DFT results

An O atom (neighbours Zn at 1.95 Å (which has 4 O), Zn at 2.04 Å (4 O), In at 2.13 Å (5 O), In at 2.38 Å (6 O); 2.61 Å from the defect) at interstitial H (charge 0; as H on metal; nearest metals Zn at 1.7 Å, In at 1.9 Å, Ga at 2.8 Å, Zn at 2.8 Å and In at 2.9 Å) in am-InGaZnO$_{4}$ was studied in DFT (r2SCAN) (remark: a learned potential made the glass; the structure isn't a minimum in HSE06; this form is never the stable one in HSE06), where its oxygen-17 isotropic hyperfine coupling (HFC) equals -12.7 MHz, its principal ¹⁷O hyperfine coupling constant of smallest magnitude equals -0.8 MHz, its intermediate-magnitude ¹⁷O A-tensor principal component equals -0.8 MHz and its ¹⁷O hyperfine principal value (largest in magnitude) equals -36.6 MHz.